Calculations on aluminium sulphide [P-3m1, No. 164] with vdW-DF3-opt2 yield a crystallographic density Dx of 2.52 g/cm³. Experimentally, Al2S3 (wurtzite, P63mc) has a density of 2.55 g/cm³.
With r2SCAN meta-GGA, we obtain for MoRuSi [Pnma, No. 62] a crystallographic density Dx of 8.94 g/cm³, an E_compound − E_competing phases of 52 meV atom⁻¹, a cohesive energy (E_coh) of 5.93 eV/atom and a DOS at EF of 0.50 per eV per atom.
Calculations on Pd3S8 [R-3, No. 148] with r2SCAN meta-GGA yield a crystallographic density Dx of 4.74 g/cm³, an E_compound − E_competing phases of 57 meV atom⁻¹, a cohesive energy (E_coh) of 3.49 eV/atom and a DOS at EF of 0.39 per eV per atom.
Calculations on ferroelectric LN [R3c, No. 161] with r2SCAN meta-GGA yield a crystallographic density Dx of 4.64 g/cm³, an E_compound − E_competing phases of -27 meV atom⁻¹ and a cohesive energy (E_coh) of 6.10 eV/atom. As measured, it has a density of 4.64 g/cm³ (trigonal 3m, single crystal).